First-principles data

1. amorphous HfO2 with 6.7 OH per nm², Xe atom (no bond to the surface) of reacted XeF2 (split into Xe (with no bond to the surface) and 2 × F (on Hf)), coverage 0.84 per nm²: r2SCAN+rVV10 (remark: one small patch, and a learned potential made the glass; other products may be lower) z − z(top heavy atom of the adsorbate-free surface) 0.2 Å
2. dried amorphous SiO<sub>2</sub> slab with a free OH coverage of 1.4 per nm² and strained Si exposed at the surface, band of the bend of OH bonded to Si (mixed with the Si-O stretch of OH bonded to Si; one mode per cell) at the reacting site before the step O-H* + SiMe3(NMe2) → O-SiMe3* + HNMe2, computational cell 1.5 nm² in area: r2SCAN+rVV10 (remark: such values missed their lab check in r2SCAN+rVV10; one small patch, and a learned potential made the glass) vibrational frequency in the harmonic approximation 854 cm-1
3. InGaZnO4 in P2/m, Fe on Ga's site, Ga and Zn ordered in rows, charge +1, spin 2, about Cs symmetry, nucleus: Fe with 5 O at 1.81 to 1.98 Å, part of the defect and with the most spin: r2SCAN on HSE06 geometries (remark: transition-metal guests' couplings missed their lab check; the orbital term is left out, and may be large) isotropic ⁵⁷Fe hyperfine coupling constant A<sub>iso</sub> -13.7 MHz, anisotropic ⁵⁷Fe hyperfine coupling constant b (A∥ = a + 2b) -3.74 MHz
4. the aqueous cleavage of the Si-N bond of SiF-NH at a corner of the cage Si4(NH)6, whose other corners bear H (a cluster model of silicon nitride) by acid hydrolysis with H3O⁺, 3 further explicit waters, etchant at 1 mol/L, associative path: r2SCAN-D4/SMD//B3LYP-D4 (remark: this method missed its lab check; the change with temperature is unreliable; ωB97M-V's Si-N barriers are far below those from measured etch rates) common logarithm of the transition-state theory (TST) rate per bond per second in 1 molar etchant at 80 °C 9.4, common logarithm of the transition-state theory (TST) rate per bond per second in 1 molar etchant at 160 °C 8.2
5. gas-phase reaction SiCl3(CH2CH2CH3) + Si(OSiH3)3 → SiCl2(CH2CH2CH3) + SiCl(OSiH3)3, second reactant: a molecular model of an E′ centre, which is a threefold Si with an unpaired electron; surface modeled: silica: PBE0-D3(BJ)//ωB97X-D3(BJ) (remark: not checked against measurements) enthalpy change from reactants to products at 298 K -31.2 kJ mol⁻¹
6. C2 adsorbed on Si-terminated C49-TiSi2(021) (axes a < c < b): rev-vdW-DF2 nearest-neighbour C_ads–Si_surf distance 1.91 Å, nearest-neighbour C_ads–Ti_surf distance 2.20 Å, C–C bond length in the adsorbate 1.43 Å
7. bare Mo(110) slab, reaction MoO2Cl2 → MoO2Cl* + Cl* at a full inhibitor layer of thiophene (bound by thiophene → C4H4S*; 2.6 per nm²), less one molecule per cell,, 1.54 nm² of surface per supercell: optB88-vdW//r2SCAN+rVV10 (remark: not checked against measurements) reaction energy before product desorption, relative to the separated reactants -4.40 eV
8. O vacancy near the amorphous-Al<sub>2</sub>O<sub>3</sub>/bixbyite-In<sub>2</sub>O<sub>3</sub>(001) interface, 5.2 Å from interface 1 in a-Al<sub>2</sub>O<sub>3</sub>, coordinated by 3 Al: hybrid DFT (HSE06) (remark: one site in one model; the defect moves or rebonds away from this site) spin-only total magnetic moment of the supercell, charge state +1 1 Bohr magnetons, shortest Al-Al distance across the vacancy in charge state +1 3.15 Å, max. Hirshfeld spin per atom (Al, q = +1) 0.40 Bohr magnetons